Simulation summary

| Formula | Space group | System | Method | Conduction band minimum below the vacuum level [eV] |
|---|---|---|---|---|
| Fr2SnI4 | I4/mmm | (100) surface, 12.3 Å film | hybrid DFT (HSE06) | 3.2 |
| Rb2KRhCl6 | P-3m1 | (10-10) surface plane, 12.1 Å thick layer | r2SCAN+rVV10+SOC | 3.3 |
| HgZn4S2Te3 | R3m | (11-20) surface plane, 6.2 Å thick layer | DFT-PBEsol | 3.8 |
| LaAgO | P4/nmm | (100) surface, 6.0 Å film | DFT (LDA) | 2.5 |